{"formula": "Sr3Pd3Ga2Sn", "sg": "Ima2", "xc": "HSE06", "remark": "doubtful: it includes the strain energy of another functional's geometry", "ΔE vs. Amm2 order [meV/atom]": 4.034}